Computed values

Crystal & Symmetry & System & Functional & Remark & Result \\
\hline
Ir-Rh-Co compound IrRhCo$_{2}$ & I-4m2 & (100) surface plane, film thickness 7.2 Å & MGGAC & - & density of states within about 0.2 eV of the Fermi level 0.931 states/eV per atom; spin polarisation near the Fermi level -29.68 %; largest spin moment on one atom 2.148 μB \\
Y2Sb & I4/mmm & (100) surface, 6.6 Å film & PBEsol & - & density of states within about 0.2 eV of the Fermi level 1.295 states/eV per atom \\
Ba-Au-Cu compound Ba$_{3}$Au$_{4}$Cu$_{2}$ & C2/m & - & PBEsol & - & density of states within about 0.2 eV of the Fermi level 0.400 states/eV per atom \\
Sr-Pt-In compound SrPtIn & Pnma & (010) surface plane, film thickness 6.8 Å & r2SCAN & - & density of states within about 0.2 eV of the Fermi level 0.478 states/eV per atom \\
TaVWSi$_{6}$ (tantalum vanadium tungsten silicide) & Fmm2 & - & SCAN+rVV10 & - & density of states within about 0.2 eV of the Fermi level 0.295 states/eV per atom \\
HfAg & - & (001) film, about 13 Å thick, with Zr for the outermost Hf & PBEsol+SOC & - & density of states within about 0.2 eV of the Fermi level 0.999 states/eV per atom \\
rhombohedral Ni3Se2 & R32 & (10-10) surface, 6.9 Å film & HSEsol & - & density of states within about 0.2 eV of the Fermi level 0.281 states/eV per atom \\
Mg4Rh5Zn & P4/mmm & (110) surface, 4.3 Å film & PBEsol & - & density of states within about 0.2 eV of the Fermi level 1.478 states/eV per atom \\
Y$_{3}$Ge$_{2}$Si$_{2}$(001) surface & C2/m & film thickness 20.0 Å & r2SCAN & - & density of states within about 0.2 eV of the Fermi level 0.418 states/eV per atom \\
Hf-Ta-Ni compound Hf$_{3}$TaNi$_{2}$ & Fmm2 & (110) surface plane, film thickness 6.6 Å & PBEsol & - & density of states within about 0.2 eV of the Fermi level 1.081 states/eV per atom \\
MgNi$_{2}$Sb (magnesium nickel antimonide) & Fm-3m & - & LDA & - & density of states within about 0.2 eV of the Fermi level 0.433 states/eV per atom; mean Fermi velocity 6.136 10⁵ m/s \\
Ba-Au-Ag-Ga compound BaAu$_{2}$AgGa & I-4m2 & - & SCAN+rVV10 & - & density of states within about 0.2 eV of the Fermi level 0.387 states/eV per atom \\
AlNiNO(101) surface & P4/nmm & film thickness 12.5 Å & LDA & - & density of states within about 0.2 eV of the Fermi level 0.300 states/eV per atom \\
HfTaV$_{2}$S$_{8}$ (hafnium tantalum vanadium sulfide) & P2/m & 2D sheet, 1 layer thick & r2SCAN+D3(BJ) & - & density of states within about 0.2 eV of the Fermi level 0.348 states/eV per atom; spin polarisation near the Fermi level 83.89 %; largest spin moment on one atom 1.432 μB \\
W2IrRh & P4/mmm & (110) surface, 5.8 Å film & PBEsol & - & density of states within about 0.2 eV of the Fermi level 0.922 states/eV per atom \\
Ni4Zn & I4/m & - & PBEsol & - & density of states within about 0.2 eV of the Fermi level 1.279 states/eV per atom; spin polarisation near the Fermi level -54.71 %; largest spin moment on one atom 0.334 μB \\
RhPtPd4 & - & (001) film, about 13 Å thick (on the ordered crystal's own axes) & r2SCAN & - & density of states within about 0.2 eV of the Fermi level 2.064 states/eV per atom \\
Co2PtTe6 & P-31m & - & HSE06 & - & density of states within about 0.2 eV of the Fermi level 0.326 states/eV per atom \\
Hf3Co2Au3 & P-62m & (10-10) surface, 12.0 Å film & PBEsol & - & density of states within about 0.2 eV of the Fermi level 0.617 states/eV per atom \\
Y2Rh2Au & P4/mbm & (101) surface, 10.1 Å film & HSE06 & - & density of states within about 0.2 eV of the Fermi level 0.338 states/eV per atom \\
In$_{5}$Se (indium selenide) & Cm & (010) surface plane, film thickness 3.8 Å & PBEsol & doubtful: the cells may differ in a second way, such as a distortion that only some of them made, so their differences needn't come from the stated change & density of states within about 0.2 eV of the Fermi level 0.620 states/eV per atom \\
TiPdGe (titanium palladium germanide) & P-6m2 & - & HSE06 & - & density of states within about 0.2 eV of the Fermi level 0.251 states/eV per atom; mean Fermi velocity 6.236 10⁵ m/s \\
Rh-Pt-Sn compound RhPt$_{2}$Sn$_{4}$ & R-3m & (10-11) surface plane, film thickness 7.2 Å & PBEsol & - & density of states within about 0.2 eV of the Fermi level 0.483 states/eV per atom \\
Ti-V-Al compound TiVAl$_{2}$ & P4/mmm & - & PBEsol+SOC & - & density of states within about 0.2 eV of the Fermi level 0.744 states/eV per atom \\
YbRu$_{2}$Ge$_{2}$ (ytterbium ruthenium germanide) & I4/mmm & - & r2SCAN & doubtful: the average over energy may be far from the value at the Fermi level itself, and can even change the other way & density of states within about 0.2 eV of the Fermi level 2.293 states/eV per atom \\
VHfTaC$_{3}$ (vanadium hafnium tantalum carbide) & I4mm & (110) surface plane, film thickness 8.8 Å & SOGGA & - & density of states within about 0.2 eV of the Fermi level 0.400 states/eV per atom \\
V-Al compound V$_{2}$Al$_{3}$ & P4/m & (110) surface plane, film thickness 8.5 Å & LDA & - & density of states within about 0.2 eV of the Fermi level 0.837 states/eV per atom \\
La$_{2}$PdCuO$_{6}$ (lanthanum palladium copper oxide) & - & (11-20) slab, approximately 8 Å thick & PBEsol+U & - & density of states within about 0.2 eV of the Fermi level 0.326 states/eV per atom; spin polarisation near the Fermi level 14.11 %; largest spin moment on one atom 0.359 μB \\
Co6Ni3Cu & Amm2 & (010) surface, 12.3 Å film & HSEsol & doubtful: the run may have ended in a false, metastable or unconverged electronic or spin state & density of states within about 0.2 eV of the Fermi level 0.203 states/eV per atom; spin polarisation near the Fermi level -3.96 %; largest spin moment on one atom 2.297 μB \\
Cu8Al & I4/mmm & - & TM & - & density of states within about 0.2 eV of the Fermi level 0.330 states/eV per atom \\
Sc-Rh-Cu compound ScRhCu$_{2}$ & I4/mmm & (100) surface plane, film thickness 5.5 Å & LDA & - & density of states within about 0.2 eV of the Fermi level 0.700 states/eV per atom \\
W4Pt5Cu & P4/mmm & - & HISS & - & density of states within about 0.2 eV of the Fermi level 0.463 states/eV per atom \\